Computed values

Crystal  Space group  System  Functional  γ_surf [J/m²]
Ra2TlTaO6 (110) surface  #225  9.0 Å thick  PET-MAD-S 1.6 (machine-learned potential)  1.09